Calculated properties

| Formula | System | Method | Remark | C_Q (e²qQ/h) of ¹⁷O [MHz] | Quadrupolar asymmetry |
|---|---|---|---|---|---|
| InGaZnO4 in a low-density amorphous state at 5.24 g/cm³ | O atom (bonded to 1 In, 1 Ga and 2 Zn; to 1 In, 1 Ga and 1 Zn without the defect; 3.09 Å from the defect) at interstitial H (charge -1; as a hydroxyl; nearest metals Ga at 2.5 Å, In at 2.6 Å, Zn at 2.8 Å, In at 3.0 Å and In at 3.1 Å) | DFT-r2SCAN | such values missed their lab check; a learned potential made the glass; metals trap two of the electrons, and in HSE06 such forms are almost never as stable as charge +1 | 3.68 | 0.89 |
| a-InGaO (In:Ga = 3:1) | O atom (bonded to 2 In and 1 Ga; 3.10 Å from the defect) at an O vacancy holding one H (charge +1; as H on metal; the missing O was bonded to 1 In and 2 Ga; nearest metals Ga at 1.7 Å, In at 2.2 Å, Ga at 2.4 Å, Ga at 2.7 Å and Ga at 3.5 Å) | DFT-r2SCAN | such values missed their lab check; a learned potential made the glass | -4.71 | 0.57 |